Calculated properties

1. Co substituting for Mo at the coincidence interface of tetragonal MoSi2(110) with Si-terminated 3C-SiC(111), one solute atom per 0.71 nm², matched at 4:9 surface cells, rotated by 0.1°, SiC strained by -2% and -2.3%: RPBE (remark: not checked against measurements; an idealized interface, with no sites tried inside the SiC) segregation energy from a substitutional site in bulk MoSi2 (negative if bound) (most stable site) -1.89 eV